Relaxed structures from a DFT study of Ca on Al's site in Ga7AlAs8 (F-43m)

They can include metastable forms and reference structures, such as a clean host or a free molecule. Learned potentials proposed many of the starting structures, and made any amorphous part.

A periodic cell (Al7As64CaGa56, charge -1), relaxed in r2SCAN:
128
Lattice="-11.3396 0 11.3396 0 11.3396 11.3396 -11.3396 11.3396 0" pbc="T T T"
As -1.424 1.411 1.418
As -4.255 4.253 1.411
As -7.089 7.087 1.415
As -9.93 9.916 1.418
Ga -5.668 2.835 2.834
Ga -0.003 2.829 2.828
Ga -8.514 11.336 2.829
As -7.088 9.922 4.248
As -9.963 12.717 4.247
As -4.256 1.412 4.254
As -7.085 4.253 4.255
As -1.415 4.252 4.251
As -9.924 7.085 4.251
As -4.252 7.086 4.251
As -12.735 9.944 4.255
Ga -14.152 8.526 5.64
Ga -8.544 14.133 5.629
Ga -8.506 2.834 5.671
Ga -2.837 2.835 5.667
Al -5.672 5.675 5.668
Ga -8.507 8.506 5.668
Al -11.351 11.336 5.676
As -7.089 1.413 7.088
As -9.927 4.251 7.087
As -4.258 4.255 7.082
As -12.765 7.085 7.087
As -7.089 7.086 7.086
As -1.418 7.087 7.088
As -15.594 9.912 7.086
As -9.924 9.923 7.085
As -4.253 9.923 7.086
As -12.761 12.76 7.089
As -7.085 12.764 7.082
As -9.913 15.592 7.081
Ga -5.671 2.834 8.504
Ga -14.142 5.637 8.534
Ga -8.507 5.667 8.506
Ga -2.836 5.667 8.504
Ga -17.037 8.543 8.542
Ga -11.34 8.499 8.496
Ga -5.671 8.505 8.505
Ga -0.003 8.509 8.508
Ga -14.179 11.337 8.498
Ga -8.498 11.342 8.495
Ga -2.833 11.337 8.511
Ga -5.631 14.14 8.534
Ga -11.334 14.181 8.496
Ga -8.544 17.043 8.541
As -9.927 1.414 9.923
As -7.088 4.25 9.925
As -15.592 7.085 9.912
As -9.921 7.088 9.92
As -4.253 7.085 9.922
As -12.757 9.92 9.918
As -7.089 9.922 9.922
As -1.423 9.917 9.927
As -15.59 12.758 9.919
As -9.92 12.757 9.918
As -12.756 15.59 9.921
As -7.084 15.593 9.909
As -12.73 4.249 9.952
As -18.431 9.953 9.954
As -4.252 12.721 9.955
As -9.959 18.43 9.956
Ga -8.513 2.832 11.341
Al -11.345 5.678 11.335
Ga -14.181 8.501 11.335
Ga -8.498 8.499 11.34
Al -17.008 11.344 11.335
Ga -11.338 11.339 11.336
Al -5.679 11.339 11.345
Ga -0.004 11.337 11.34
Ga -14.177 14.179 11.339
Ga -8.498 14.181 11.332
Ga -2.833 14.169 11.337
Ga -17.01 17.009 11.347
Al -11.348 17.007 11.344
Ga -14.179 19.844 11.347
Ga -8.51 19.848 11.338
As -9.963 4.25 12.72
As -4.26 9.947 12.731
As -18.435 12.722 12.723
As -12.737 18.425 12.735
As -12.76 7.091 12.757
As -7.089 7.083 12.765
As -15.593 9.925 12.751
As -9.921 9.92 12.756
As -12.756 12.756 12.755
As -7.091 12.76 12.759
As -15.593 15.589 12.762
As -9.923 15.592 12.752
Ga -8.544 5.636 14.134
Ga -17.039 14.133 14.132
Ga -14.174 5.668 14.171
Ga -17.008 8.506 14.169
Ga -11.337 8.5 14.179
Ga -5.64 8.526 14.151
Ga -14.179 11.339 14.177
Ga -8.499 11.336 14.178
Ga -11.338 14.18 14.175
Ga -14.15 17.035 14.15
Ga -8.506 17.008 14.173
Ga -11.347 19.844 14.176
Ga -14.178 22.67 14.174
As -18.585 15.427 15.425
As -15.469 18.542 15.471
As -9.915 7.084 15.591
As -12.755 9.923 15.59
As -7.087 9.912 15.593
As -15.592 12.761 15.589
As -9.92 12.758 15.588
As -12.762 15.589 15.591
Ga -14.172 8.507 17.008
Ga -8.546 8.544 17.037
Ga -17.009 11.346 17.006
Al -11.341 11.346 17.004
Ga -14.139 14.139 17.036
Ga -22.674 17.011 17.009
Ca -17.062 16.991 17.034
Ga -11.348 17.009 17.009
Ga -17.012 22.67 17.011
As -9.961 9.955 18.427
As -12.731 12.725 18.431
As -15.44 15.442 18.567
As -18.59 18.592 18.589
Ga -8.511 11.335 19.847
Ga -11.344 14.171 19.849
Ga -17.012 17.012 22.669

A periodic cell (Al7As64CaGa56, charge -1), relaxed in r2SCAN:
128
Lattice="-11.3396 0 11.3396 0 11.3396 11.3396 -11.3396 11.3396 0" pbc="T T T"
Ga -0.002 0.003 0
Ga -2.835 2.835 0
Ga -8.507 8.507 0.001
As -1.421 1.418 1.42
As -4.259 4.255 1.417
As -7.087 7.084 1.418
As -9.924 9.922 1.418
Ga 0 2.835 2.834
Ga -11.34 8.508 2.835
Ga -8.508 11.338 2.834
As -9.956 12.724 4.247
As -4.257 1.415 4.255
As -7.087 4.255 4.257
As -1.418 4.254 4.257
As -9.924 7.085 4.255
As -4.253 7.089 4.252
As -7.086 9.923 4.257
As -12.724 9.955 4.252
Ga -14.14 8.54 5.637
Ga -8.544 14.136 5.637
Al -5.673 5.677 5.67
Ga -8.511 8.51 5.674
Al -11.344 11.345 5.67
Ga -14.175 14.172 5.673
As -7.088 1.416 7.087
As -9.927 4.255 7.085
As -4.259 4.255 7.084
As -12.771 7.086 7.09
As -7.091 7.088 7.09
As -1.42 7.083 7.087
As -15.596 9.91 7.087
As -9.933 9.929 7.088
As -4.26 9.923 7.085
As -12.757 12.754 7.092
As -7.091 12.767 7.091
As -9.914 15.591 7.088
Ga -11.344 2.836 8.509
Ga -14.142 5.633 8.542
Ga -8.511 5.671 8.51
Ga -17.046 8.541 8.54
Ga -11.345 8.5 8.5
Ga -5.675 8.509 8.511
Ga -0.001 8.507 8.505
Ga -14.182 11.335 8.5
Ga -8.502 11.34 8.501
Ga -2.836 11.338 8.507
Ga -5.636 14.139 8.542
Ga -17.009 14.173 8.508
Ga -11.34 14.181 8.501
Ga -14.174 17.005 8.509
Ga -8.542 17.042 8.541
As -9.922 1.42 9.92
As -7.086 4.255 9.925
As -15.594 7.087 9.911
As -9.927 7.091 9.926
As -4.257 7.084 9.923
As -12.76 9.921 9.924
As -7.09 9.927 9.932
As -1.419 9.921 9.922
As -15.589 12.755 9.925
As -9.924 12.758 9.923
As -12.753 15.592 9.93
As -7.089 15.591 9.912
As -12.725 4.25 9.96
As -18.43 9.955 9.958
As -4.247 12.725 9.954
As -9.954 18.433 9.954
Ga -8.51 2.836 11.343
Al -11.343 5.676 11.341
Ga -14.185 8.5 11.339
Ga -8.501 8.499 11.346
Ga -2.837 8.508 11.34
Al -17.012 11.347 11.339
Ga -11.343 11.341 11.342
Al -5.672 11.345 11.341
Ga -14.181 14.182 11.345
Ga -8.502 14.182 11.338
Al -11.342 17.015 11.339
Ga -17.012 17.011 11.354
As -9.962 4.251 12.723
As -4.255 9.955 12.722
As -18.436 12.725 12.726
As -12.727 18.433 12.726
As -12.758 7.091 12.756
As -7.091 7.086 12.771
As -15.596 9.93 12.751
As -9.926 9.921 12.76
As -12.761 12.758 12.761
As -7.093 12.753 12.756
As -15.596 15.592 12.77
As -9.931 15.593 12.751
Ga -8.543 5.632 14.141
Ga -5.638 8.54 14.14
Ga -17.049 14.14 14.141
Ga -14.139 17.042 14.138
Ga -14.174 5.67 14.173
Ga -17.009 8.51 14.172
Ga -11.34 8.5 14.185
Ga -14.184 11.342 14.184
Ga -8.501 11.335 14.182
Ga -2.836 11.335 14.174
Ga -11.344 14.182 14.18
Ga -5.674 14.172 14.173
Ga -8.51 17.006 14.172
As -18.58 15.438 15.447
As -15.442 18.574 15.442
As -9.912 7.087 15.593
As -12.754 9.929 15.595
As -7.088 9.909 15.594
As -15.594 12.77 15.593
As -9.925 12.755 15.589
As -12.77 15.591 15.594
Ga -14.173 8.509 17.01
Ga -8.542 8.54 17.045
Al -11.341 11.347 17.01
Ga -17.012 11.355 17.011
Ga -14.141 14.14 17.049
Ga -8.509 14.173 17.009
Ga -22.669 17.011 17.011
Ca -17.011 17.018 17.005
Ga -11.354 17.012 17.01
Ga -17.012 22.669 17.011
As -9.961 9.956 18.427
As -12.728 12.725 18.435
As -15.447 15.44 18.578
As -18.577 18.571 18.577
Ga -19.848 22.675 19.846
Ga -17.012 17.011 22.668

A periodic cell (Al7As64CaGa56, atomic moments summing to 0.6 μB), relaxed in r2SCAN:
128
Lattice="-11.3396 0 11.3396 0 11.3396 11.3396 -11.3396 11.3396 0" pbc="T T T"
Ga -8.503 8.497 0.004
As -1.426 1.411 1.412
As -4.258 4.242 1.414
As -7.089 7.079 1.42
As -9.925 9.919 1.412
Ga -0.004 2.823 2.825
Ga -2.839 5.66 2.834
Ga -5.67 8.502 2.835
Ga -8.509 11.332 2.831
As -12.717 9.959 4.243
As -9.943 12.733 4.241
As -4.257 1.408 4.251
As -7.09 4.247 4.255
As -1.419 4.241 4.25
As -9.927 7.078 4.251
As -4.257 7.078 4.251
As -7.091 9.917 4.251
Ga -14.119 8.527 5.636
Al -5.678 5.67 5.67
Ga -8.511 8.5 5.669
Ga -2.841 8.501 5.666
Al -11.331 11.348 5.677
Ga -5.674 11.341 5.667
Ga -14.179 14.167 5.672
Ga -11.343 17.001 5.674
As -7.091 1.412 7.087
As -9.933 4.246 7.086
As -4.262 4.248 7.081
As -12.768 7.074 7.09
As -7.096 7.081 7.088
As -1.427 7.077 7.084
As -15.588 9.905 7.077
As -9.929 9.916 7.086
As -4.261 9.916 7.084
As -12.762 12.749 7.088
As -7.093 12.752 7.085
As -9.928 15.559 7.067
Ga -8.512 5.66 8.505
Ga -11.344 8.492 8.501
Ga -5.678 8.499 8.505
Ga -0.011 8.497 8.498
Ga -14.175 11.329 8.504
Ga -8.503 11.328 8.5
Ga -2.842 11.335 8.498
Ga -17.009 14.169 8.507
Ga -11.346 14.164 8.505
Ga -14.178 16.995 8.506
Ga -16.991 8.561 8.589
Ga -8.573 16.934 8.57
As -9.931 1.412 9.919
As -12.739 4.248 9.944
As -7.091 4.245 9.924
As -15.58 7.064 9.922
As -9.922 7.084 9.922
As -4.259 7.077 9.918
As -12.759 9.913 9.924
As -7.093 9.914 9.926
As -1.426 9.917 9.915
As -15.59 12.749 9.919
As -9.926 12.744 9.921
As -4.253 12.736 9.931
As -12.759 15.582 9.925
As -7.074 15.559 9.928
As -18.432 9.978 9.981
As -9.963 18.427 9.958
Ga -8.516 2.828 11.338
Al -11.346 5.678 11.336
Ga -14.177 8.497 11.344
Ga -8.499 8.487 11.346
Ga -2.843 8.497 11.331
Ga -11.342 11.332 11.344
Al -5.685 11.35 11.323
Ga -0.009 11.331 11.335
Ga -14.18 14.166 11.34
Ga -8.509 14.16 11.344
Ga -2.838 14.166 11.33
Ga -17.011 17.001 11.345
Al -11.35 16.987 11.346
Ga -5.676 17.004 11.338
Al -17 11.369 11.367
As -9.957 4.245 12.727
As -4.256 9.958 12.709
As -12.733 18.431 12.726
As -12.761 7.082 12.762
As -7.09 7.067 12.768
As -15.596 9.919 12.756
As -9.925 9.908 12.758
As -12.762 12.748 12.76
As -7.094 12.746 12.762
As -18.44 12.752 12.754
As -15.599 15.577 12.757
As -9.927 15.583 12.755
Ga -5.637 8.522 14.12
Ga -14.127 16.981 14.122
Ga -11.342 8.495 14.181
Ga -14.184 11.333 14.181
Ga -8.507 11.324 14.175
Ga -2.84 11.33 14.168
Ga -17.046 14.161 14.175
Ga -11.339 14.164 14.175
Ga -5.677 14.167 14.175
Ga -19.857 16.934 14.157
Ga -8.51 16.999 14.174
Ga -11.337 19.838 14.171
As -15.398 18.566 15.399
As -18.479 15.525 15.547
As -9.924 7.061 15.582
As -12.76 9.918 15.593
As -7.077 9.902 15.588
As -9.919 12.749 15.588
As -15.597 12.758 15.59
As -12.759 15.574 15.591
Ga -8.594 8.565 16.992
Al -11.375 11.372 16.994
Ga -19.849 14.139 16.957
Ga -14.188 14.168 17.031
Ga -8.512 14.171 17.009
Ga -11.352 17.004 17.006
Ga -17.014 22.669 17.014
Ca -17.134 17.363 17.103
As -9.991 9.98 18.427
As -12.767 12.755 18.428
As -15.563 15.536 18.462
As -18.789 18.746 18.787
Ga -8.511 11.336 19.844
Ga -16.971 14.145 19.837
Ga -11.352 14.168 19.846
Ga -14.168 16.941 19.841

A periodic cell (Al3As32CaGa28, atomic moments summing to 0.6 μB), relaxed in r2SCAN with forces of up to 0.15 eV/Å left:
64
Lattice="0 11.3396 0 -11.3396 0 0 0 0 11.3396" pbc="T T T"
Ga -11.33 -0.001 0.018
Ga -8.482 2.836 0.008
Ga -2.829 2.838 0.027
Ga -5.645 5.667 0.015
Ga -8.494 8.512 0.01
Ga -2.825 8.517 0.038
Al -0.012 5.681 0.057
Al -5.678 11.273 0.071
As -7.085 1.385 1.405
As -1.409 1.417 1.438
As -9.927 4.246 1.401
As -4.229 4.269 1.446
As -7.057 7.106 1.424
As -1.414 7.095 1.448
As -9.914 9.919 1.438
As -4.24 9.901 1.474
Ga -11.316 2.833 2.845
Ga -5.684 2.827 2.793
Ga -8.533 5.714 2.791
Ga -2.828 0.007 2.856
Ga -2.837 5.73 2.884
Ga -11.337 8.512 2.856
Ga -5.617 8.466 2.899
Ga -8.496 11.337 2.853
As -7.261 4.127 4.068
As -9.969 1.353 4.273
As -4.256 1.444 4.27
As -1.377 4.277 4.256
As -4.272 7.047 4.322
As -9.904 7.107 4.274
As -7.066 9.923 4.27
As -1.421 9.919 4.266
Ga -8.54 2.806 5.63
Ga -2.718 2.781 5.648
Ga -2.84 8.492 5.636
Ga -5.647 0 5.691
Ga -11.295 5.671 5.697
Ga -8.493 8.536 5.704
Al -0.003 11.281 5.692
Ca -5.675 5.233 5.963
As -7.063 1.447 7.082
As -1.351 1.366 7.123
As -9.872 4.259 7.107
As -1.368 7.126 7.083
As -4.232 9.919 7.101
As -9.899 9.951 7.117
As -7.15 7.178 7.174
As -3.824 3.917 7.485
Ga -8.479 0.038 8.518
Ga -11.297 2.843 8.513
Ga -8.503 5.724 8.545
Ga -11.292 8.516 8.53
Ga -5.692 8.542 8.523
Ga -2.825 11.332 8.528
Ga -5.646 2.752 8.617
Ga -2.729 5.771 8.583
As -9.91 1.419 9.946
As -7.067 4.265 9.928
As -4.256 7.117 9.944
As -7.085 9.95 9.948
As -1.402 9.915 9.944
As -4.239 1.328 10.033
As -1.365 4.241 9.972
As -9.948 7.075 9.994

A periodic cell (Al7As64CaGa56, atomic moments summing to 0.6 μB), relaxed in r2SCAN:
128
Lattice="-11.3396 0 11.3396 0 11.3396 11.3396 -11.3396 11.3396 0" pbc="T T T"
Ga -8.492 8.499 0.01
Ga -11.328 11.331 0.001
As -1.402 1.412 1.421
As -4.246 4.238 1.414
As -7.077 7.072 1.417
As -9.909 9.92 1.423
Ga -2.828 5.657 2.834
Ga -11.323 8.5 2.838
Ga -5.661 8.496 2.833
Ga -14.16 11.331 2.832
As -4.245 7.076 4.25
As -12.698 9.965 4.249
As -4.245 1.405 4.25
As -7.078 4.245 4.253
As -1.407 4.241 4.254
As -9.913 7.074 4.252
As -7.074 9.911 4.258
As -9.91 12.747 4.254
Ga -14.105 8.526 5.63
Al -5.666 5.668 5.668
Ga -8.498 8.495 5.671
Al -11.309 11.357 5.68
Ga -14.17 14.166 5.671
Ga -11.33 17.003 5.673
As -7.08 1.409 7.084
As -9.916 4.243 7.085
As -4.252 4.247 7.081
As -12.761 7.064 7.084
As -7.081 7.077 7.089
As -1.414 7.076 7.085
As -15.586 9.896 7.072
As -9.919 9.911 7.085
As -4.245 9.912 7.087
As -12.758 12.742 7.088
As -7.076 12.753 7.089
As -9.923 15.561 7.077
Ga -11.332 2.828 8.511
Ga -8.498 5.659 8.507
Ga -11.335 8.482 8.494
Ga -5.665 8.497 8.506
Ga -19.84 11.339 8.508
Ga -14.172 11.321 8.502
Ga -8.491 11.322 8.495
Ga -2.826 11.329 8.503
Ga -17.002 14.168 8.505
Ga -11.341 14.156 8.505
Ga -14.17 16.995 8.505
Ga -11.339 19.837 8.498
Ga -17.001 8.565 8.591
Ga -8.571 16.942 8.577
As -9.911 1.417 9.929
As -7.077 4.245 9.927
As -15.579 7.059 9.912
As -9.913 7.08 9.921
As -4.245 7.077 9.921
As -12.75 9.903 9.915
As -7.078 9.914 9.925
As -1.408 9.917 9.921
As -15.582 12.747 9.917
As -9.914 12.739 9.916
As -4.233 12.725 9.946
As -12.75 15.581 9.923
As -7.064 15.557 9.921
As -12.716 4.244 9.957
As -18.425 9.983 9.988
As -9.954 18.431 9.963
Ga -14.158 2.823 11.339
Al -11.324 5.675 11.348
Ga -14.173 8.49 11.332
Ga -8.491 8.489 11.34
Ga -11.336 11.326 11.334
Al -5.673 11.342 11.332
Ga -14.169 14.161 11.337
Ga -8.499 14.158 11.337
Ga -16.998 17.004 11.347
Al -11.342 16.987 11.345
Ga -5.665 16.997 11.334
Ga -14.168 19.838 11.334
Al -16.991 11.376 11.375
Ga -19.835 14.172 11.353
As -9.929 4.25 12.745
As -15.589 9.912 12.749
As -4.237 9.957 12.716
As -9.917 15.579 12.749
As -12.717 18.435 12.727
As -12.756 7.079 12.757
As -7.082 7.072 12.764
As -9.917 9.908 12.75
As -12.751 12.742 12.754
As -7.085 12.745 12.758
As -18.42 12.761 12.774
As -15.586 15.573 12.755
Ga -5.632 8.525 14.115
Ga -14.11 16.977 14.117
Ga -11.339 8.497 14.172
Ga -19.829 11.334 14.182
Ga -14.177 11.327 14.172
Ga -8.501 11.325 14.169
Ga -22.659 14.167 14.177
Ga -17.028 14.181 14.197
Ga -11.331 14.164 14.168
Ga -5.667 14.164 14.173
Ga -19.828 16.949 14.177
Ga -8.501 16.993 14.171
As -15.381 18.566 15.382
As -9.918 7.067 15.577
As -12.753 9.917 15.59
As -7.072 9.902 15.584
As -9.912 12.749 15.582
As -15.583 12.752 15.59
As -18.435 15.568 15.582
As -12.746 15.57 15.593
Ga -14.169 8.498 17.005
Ga -8.585 8.561 16.989
Ga -16.998 11.337 17.011
Al -11.357 11.362 16.989
Ga -14.155 14.144 17.032
Ga -19.816 14.165 16.972
Ga -8.5 14.167 17.004
Ga -11.337 16.999 17.005
Ga -17.007 22.667 17.008
Ca -17.04 17.362 17.176
As -9.974 9.977 18.429
As -12.738 12.74 18.436
As -15.515 15.493 18.483
As -18.78 18.732 18.772
Ga -16.95 14.13 19.851
Ga -14.148 16.932 19.851

A periodic cell (Al3As32CaGa28, charge +1), relaxed in HSE06:
64
Lattice="0 11.3396 0 -11.3396 0 0 0 0 11.3396" pbc="T T T"
Ga -2.83 2.841 0.013
Ga -8.498 8.51 0.013
Al -0.002 5.673 0.085
Al -5.667 11.338 0.085
As -1.402 1.416 1.407
As -7.085 1.476 1.408
As -9.864 4.255 1.408
As -4.249 4.271 1.416
As -7.069 7.091 1.416
As -1.463 7.091 1.415
As -9.924 9.938 1.408
As -4.248 9.877 1.415
Ga -8.505 0.043 2.793
Ga -11.297 2.835 2.793
Ga -5.704 2.898 2.844
Ga -8.441 5.635 2.844
Ga -0.029 8.515 2.79
Ga -2.824 11.311 2.79
Ga -2.891 5.724 2.87
Ga -5.616 8.449 2.87
As -9.926 1.414 4.245
As -4.258 1.398 4.182
As -1.363 4.288 4.187
As -9.942 7.082 4.182
As -1.412 9.927 4.237
As -7.052 9.977 4.187
As -7.025 4.314 4.312
As -4.328 7.012 4.348
Ga -2.718 2.749 5.483
Ga -8.591 8.622 5.482
Ga -8.48 2.86 5.582
Ga -2.857 8.483 5.583
Al -0.001 11.338 5.62
Ga -5.655 0.021 5.657
Ga -11.319 5.684 5.657
Ca -5.704 5.636 6.442
As -1.405 7.107 7.049
As -4.233 9.935 7.049
As -7.08 1.437 7.055
As -1.373 1.397 7.11
As -9.903 4.26 7.055
As -9.943 9.966 7.11
As -3.827 3.847 7.312
As -7.494 7.514 7.313
Ga -8.476 0.031 8.491
Ga -5.631 2.735 8.537
Ga -11.309 2.864 8.491
Ga -8.605 5.709 8.537
Ga -2.711 5.656 8.522
Ga -0.005 8.499 8.495
Ga -5.684 8.629 8.522
Ga -2.84 11.334 8.495
As -4.273 7.067 9.843
As -9.91 1.43 9.906
As -7.049 4.29 9.855
As -1.416 9.924 9.908
As -4.232 1.357 9.995
As -1.349 4.239 9.988
As -9.983 7.108 9.995
As -7.101 9.991 9.989
Ga -11.332 0.007 11.316
Ga -8.481 2.858 11.284
Ga -5.658 5.682 11.326
Ga -2.848 8.492 11.294

A periodic cell (Al3As32CaGa28, net moment 1 μB), relaxed in HSE06:
64
Lattice="0 11.3396 0 -11.3396 0 0 0 0 11.3396" pbc="T T T"
Ga -11.322 0.014 -0.001
Al -0.026 5.689 0.012
Ga -2.814 8.521 0.013
Al -5.647 11.31 0.013
As -7.088 1.389 1.372
As -1.405 1.423 1.419
As -9.947 4.248 1.372
As -4.207 4.29 1.393
As -7.046 7.128 1.393
As -1.407 7.101 1.428
As -9.912 9.931 1.419
As -4.234 9.929 1.428
Ga -5.571 2.774 2.733
Ga -8.562 5.765 2.733
Ga -2.816 0.002 2.841
Ga 0.001 2.847 2.837
Ga -11.334 8.519 2.841
Ga -8.488 11.336 2.837
Ga -2.839 5.736 2.865
Ga -5.599 8.496 2.864
As -7.474 3.862 3.802
As -9.988 1.348 4.241
As -1.408 4.27 4.247
As -7.065 9.927 4.247
As -4.216 1.436 4.273
As -4.287 7.048 4.288
As -9.9 7.12 4.273
As -1.433 9.903 4.26
Ca -6.029 5.308 5.634
Ga -2.866 8.469 5.641
Ga -5.656 0.007 5.662
Ga -8.593 2.743 5.682
Ga -2.768 2.836 5.711
Ga -11.328 5.68 5.661
Ga -8.5 8.568 5.711
Al -0.039 11.296 5.683
As -7.045 1.449 7.086
As -1.37 1.405 7.099
As -9.887 4.291 7.086
As -1.398 7.106 7.08
As -4.229 9.938 7.08
As -9.931 9.966 7.099
As -4.097 4.19 7.192
As -7.146 7.24 7.193
Ga -8.484 0.032 8.496
Ga -2.815 0.011 8.506
Ga -5.58 2.833 8.539
Ga -11.303 2.852 8.496
Ga -2.775 5.689 8.534
Ga -8.503 5.756 8.539
Ga -11.325 8.521 8.506
Ga -5.646 8.561 8.534
As -9.901 1.434 9.921
As -7.06 4.276 9.893
As -1.375 4.253 9.933
As -4.224 7.112 9.922
As -1.401 9.935 9.926
As -7.082 9.961 9.933
As -4.237 1.381 9.963
As -9.955 7.099 9.963
Ga -2.811 2.837 11.328
Ga -8.472 2.864 11.31
Ga -5.652 5.684 11.318
Ga -8.498 8.525 11.328

A periodic cell (Al3As32CaGa28, charge -1), relaxed in HSE06:
64
Lattice="0 11.3396 0 -11.3396 0 0 0 0 11.3396" pbc="T T T"
Al -0.007 5.667 0.005
Al -5.669 11.329 0.005
As -7.09 1.387 1.377
As -1.415 1.419 1.414
As -9.949 4.246 1.377
As -4.244 4.252 1.417
As -7.082 7.092 1.415
As -1.391 7.093 1.391
As -9.917 9.922 1.415
As -4.243 9.944 1.39
Ga -8.5 0.002 2.833
Ga -2.832 0 2.831
Ga -11.334 2.836 2.832
Ga -5.689 2.795 2.783
Ga -8.541 5.647 2.783
Ga -2.808 5.706 2.807
Ga -11.335 8.504 2.831
Ga -5.63 8.528 2.806
As -7.24 4.097 4.073
As -4.138 7.198 4.139
As -9.959 1.377 4.248
As -4.247 1.424 4.245
As -1.417 4.253 4.243
As -9.912 7.088 4.246
As -7.082 9.919 4.244
As -1.391 9.944 4.243
Ga -8.539 2.796 5.626
Ga -2.807 8.529 5.63
Ga -5.664 0 5.662
Ga -2.784 2.795 5.687
Ca -5.721 5.616 5.721
Ga -11.337 5.671 5.662
Ga -8.541 8.552 5.687
Al -0.006 11.329 5.669
As -7.077 1.43 7.077
As -1.378 1.387 7.09
As -9.905 4.259 7.076
As -1.415 7.091 7.081
As -4.246 9.921 7.081
As -9.948 9.957 7.09
As -4.072 4.096 7.239
As -7.24 7.264 7.24
Ga -8.495 0.013 8.493
Ga -2.833 0.001 8.499
Ga -11.322 2.841 8.493
Ga -5.627 2.797 8.538
Ga -2.784 5.648 8.54
Ga -8.539 5.708 8.538
Ga -11.335 8.503 8.5
Ga -5.688 8.552 8.54
As -9.916 1.42 9.917
As -1.377 4.245 9.946
As -7.077 4.259 9.905
As -4.248 7.088 9.912
As -1.415 9.922 9.918
As -7.091 9.958 9.947
As -4.248 1.377 9.958
As -9.959 7.088 9.957
Ga -11.336 0 11.336
Ga -8.493 2.842 11.323
Ga -2.833 2.836 11.333
Ga -5.664 5.671 11.337
Ga -8.501 8.503 11.333
Ga -2.833 8.503 11.334

A periodic cell (Al3As32CaGa28, charge +1), relaxed in DD-RSH-CAM:
64
Lattice="0 11.3396 0 -11.3396 0 0 0 0 11.3396" pbc="T T T"
Ga -2.83 2.841 0.012
Ga -8.499 8.51 0.012
Al -0.004 5.672 0.092
Al -5.668 11.336 0.092
As -1.402 1.416 1.407
As -7.082 1.481 1.406
As -9.859 4.258 1.406
As -4.249 4.272 1.415
As -7.068 7.091 1.415
As -1.468 7.088 1.413
As -9.924 9.938 1.407
As -4.252 9.871 1.413
Ga -8.505 0.046 2.79
Ga -11.294 2.835 2.79
Ga -5.705 2.904 2.848
Ga -8.436 5.635 2.848
Ga -0.032 8.515 2.786
Ga -2.825 11.308 2.786
Ga -2.898 5.724 2.876
Ga -5.615 8.442 2.876
As -9.928 1.412 4.249
As -4.26 1.397 4.176
As -1.359 4.291 4.181
As -9.943 7.08 4.176
As -1.412 9.928 4.24
As -7.049 9.981 4.181
As -7.01 4.329 4.327
As -4.344 6.995 4.366
Ga -2.712 2.745 5.473
Ga -8.595 8.628 5.473
Ga -8.477 2.863 5.58
Ga -2.861 8.479 5.581
Al -0.003 11.337 5.62
Ga -5.655 0.022 5.657
Ga -11.318 5.685 5.657
Ca -5.704 5.636 6.479
As -1.404 7.109 7.046
As -4.231 9.936 7.046
As -7.081 1.438 7.053
As -1.37 1.394 7.105
As -9.901 4.259 7.054
As -9.945 9.969 7.105
As -3.817 3.837 7.314
As -7.503 7.523 7.315
Ga -8.475 0.03 8.49
Ga -5.63 2.73 8.538
Ga -11.309 2.864 8.49
Ga -8.61 5.709 8.539
Ga -2.707 5.656 8.52
Ga -0.004 8.5 8.494
Ga -5.683 8.633 8.521
Ga -2.84 11.336 8.494
As -7.046 4.294 9.847
As -4.276 7.064 9.833
As -9.911 1.429 9.904
As -1.416 9.924 9.907
As -4.235 1.349 10.001
As -1.344 4.242 9.993
As -9.991 7.105 10.001
As -7.098 9.996 9.993
Ga -11.333 0.007 11.315
Ga -8.479 2.861 11.276
Ga -5.657 5.682 11.325
Ga -2.851 8.489 11.287

A periodic cell (Al3As32CaGa28, net moment 1 μB), relaxed in DD-RSH-CAM with forces of up to 0.13 eV/Å left:
64
Lattice="0 11.3396 0 -11.3396 0 0 0 0 11.3396" pbc="T T T"
Al -0.028 5.687 0.012
Ga -2.816 8.518 0.021
Al -5.649 11.306 0.013
As -7.084 1.389 1.367
As -1.408 1.421 1.422
As -9.948 4.253 1.369
As -4.204 4.29 1.391
As -7.045 7.132 1.393
As -1.405 7.093 1.43
As -9.915 9.928 1.42
As -4.241 9.93 1.43
Ga -5.569 2.776 2.733
Ga -8.56 5.767 2.734
Ga -2.82 0 2.846
Ga -0.001 2.851 2.836
Ga -11.334 8.516 2.845
Ga -8.484 11.335 2.835
Ga -2.854 5.744 2.872
Ga -5.591 8.482 2.873
As -7.476 3.859 3.793
As -9.994 1.34 4.234
As -1.413 4.279 4.239
As -7.057 9.923 4.24
As -4.215 1.44 4.278
As -4.323 7.012 4.322
As -9.897 7.12 4.278
As -1.434 9.9 4.268
Ga -2.881 8.456 5.634
Ga -5.655 0.007 5.661
Ga -8.594 2.742 5.672
Ga -2.761 2.84 5.707
Ca -6.063 5.275 5.661
Ga -11.329 5.68 5.661
Ga -8.497 8.575 5.707
Al -0.041 11.296 5.681
As -1.365 1.404 7.098
As -7.037 1.46 7.081
As -9.874 4.299 7.082
As -1.398 7.112 7.075
As -4.225 9.938 7.077
As -9.933 9.969 7.097
As -4.089 4.2 7.186
As -7.137 7.247 7.186
Ga -8.48 0.041 8.489
Ga -2.814 0.012 8.506
Ga -5.571 2.839 8.537
Ga -11.293 2.857 8.491
Ga -2.77 5.697 8.534
Ga -8.496 5.764 8.538
Ga -11.325 8.521 8.506
Ga -5.639 8.565 8.535
As -9.9 1.435 9.919
As -7.054 4.28 9.891
As -1.371 4.255 9.929
As -4.221 7.114 9.921
As -1.405 9.931 9.928
As -7.082 9.966 9.93
As -4.241 1.376 9.966
As -9.959 7.096 9.966
Ga -11.323 0.014 11.337
Ga -2.81 2.837 11.326
Ga -8.468 2.868 11.309
Ga -5.649 5.688 11.32
Ga -8.498 8.525 11.327
